| Crystal | Space group | Case | Method | Result |
|---|---|---|---|---|
| AlIrTi₂ | P4/mmm | - | GGA-PBE | density of electronic states g(E) within roughly 0.2 eV on either side of the Fermi level 1.003 states/eV per atom; mean carrier speed at the Fermi energy 3.127 10⁵ m/s |
| HgMgS₂ | P4̄m2 | biaxially strained by +2% in the (001) plane, cell otherwise fixed | PET-OMat-S (machine-learned potential) | ΔE vs. the undeformed cell 6.728 meV/atom; direction-averaged in-plane stress σ_ip (positive for tension) 2.065 GPa |